compound  case  method  remark  Zn 2p XPS binding energy shift vs. the mean over Zn atoms in the defect-free film [eV]
amorphous In-Zn mixed oxide with a molar In-to-Zn ratio of 1:2  Zn atom (neighbours O at 1.95, 1.98, 2.03, 2.10 and 2.46 Å; nearest metal Zn at 2.70 Å), no defects, quench #3  r²SCAN ΔSCF  not checked against measurements; a learned potential made the glass  0.03
a-InGaZnO (In:Ga:Zn = 2:1:3)  Zn atom (with a share of the trapped electrons; neighbours O at 1.89, 1.94 and 2.10 Å; nearest metal Zn at 2.44 Å; 2.51 Å from the defect) at interstitial H (charge -1; as a hydroxyl; nearest metals Zn at 2.5 Å, Ga at 2.7 Å, Zn at 2.7 Å, In at 2.9 Å and In at 2.9 Å)  r²SCAN ΔSCF  not checked against measurements; a learned potential made the glass; it may ionize in a larger cell; metals trap two of the electrons, and in HSE06 such forms are almost never as stable as charge +1; includes a lasting rearrangement of the glass; without the cell's charged background, about 0.2 eV higher per unit of positive charge  -0.08
amorphous Ga-Zn oxide (Ga:Zn = 1:5)  Zn atom (with a share of the trapped electrons; neighbours O at 1.89 and 2.11 Å; nearest metal Zn at 2.40 Å; 4.18 Å from the defect) at interstitial H (charge -1; as a hydroxyl; nearest metals Zn at 2.3 Å, Zn at 2.3 Å, Ga at 2.4 Å, Zn at 2.4 Å and Zn at 2.6 Å)  LAK ΔSCF on r²SCAN geometries  not checked against measurements; a learned potential made the glass; it may ionize in a larger cell; metals trap two of the electrons, and in HSE06 such forms are almost never as stable as charge +1; without the cell's charged background, about 0.2 eV higher per unit of positive charge  -0.34
amorphous phase of InGaZnO4 (270 K/ps quench)  Zn atom (neighbours O at 2.00, 2.01 and 2.02 Å; H at 1.68 Å; nearest metal Zn at 3.05 Å; 1.68 Å from the defect) at two interstitial H from a split H2 (charge 0; as one H on metal and a hydroxyl; the metals nearest to either H are Zn at 1.7 Å, In at 2.1 Å, Zn at 2.5 Å, Zn at 2.5 Å and In at 2.7 Å)  LAK ΔSCF on r²SCAN geometries  not checked against measurements; a learned potential made the glass  0.09
amorphous Ga-Zn mixed oxide with a molar Ga-to-Zn ratio of 1:2  Zn atom (with a share of the trapped electrons; neighbours O at 1.98, 2.04 and 2.23 Å; nearest metal Zn at 2.34 Å; 4.12 Å from the defect) at interstitial H (charge -1; as a hydroxyl; nearest metals Zn at 2.2 Å, Zn at 2.4 Å, Zn at 2.4 Å, Zn at 2.4 Å and Zn at 2.7 Å)  HSE06 ΔSCF on r²SCAN geometries  not checked against measurements; a learned potential made the glass; metals trap two of the electrons, and in HSE06 such forms are almost never as stable as charge +1; includes a lasting rearrangement of the glass; without the cell's charged background, about 0.2 eV higher per unit of positive charge  -0.60
amorphous Ga-Zn oxide (Ga:Zn = 1:1)  Zn atom (neighbours O at 1.93, 1.95, 1.95 and 2.06 Å; nearest metal Ga at 2.88 Å; 2.94 Å from the defect) at interstitial H (charge +1; as a hydroxyl; nearest metals Ga at 2.4 Å, Zn at 2.6 Å, Zn at 2.9 Å, Ga at 3.2 Å and Zn at 3.2 Å)  LAK ΔSCF on r²SCAN geometries  not checked against measurements; a learned potential made the glass; includes a lasting rearrangement of the glass; without the cell's charged background, about 0.2 eV higher per unit of positive charge  0.18
a-InGaZnO (In:Ga:Zn = 3:2:1)  Zn atom (neighbours O at 1.90, 2.05 and 2.08 Å; H at 1.66 Å; nearest metal Zn at 2.81 Å; 1.66 Å from the defect) at an O vacancy holding one H (charge -1; as H on metal; the missing O was bonded to 1 In, 1 Ga and 1 Zn; nearest metals In at 1.9 Å, Ga at 2.0 Å, Zn at 2.4 Å, In at 2.5 Å and Ga at 3.0 Å)  HSE06 ΔSCF on r²SCAN geometries  not checked against measurements; a learned potential made the glass; it may ionize in a larger cell; metals trap two of the electrons, and in HSE06 such forms are almost never as stable as charge +1; includes a lasting rearrangement of the glass; without the cell's charged background, about 0.2 eV higher per unit of positive charge  0.42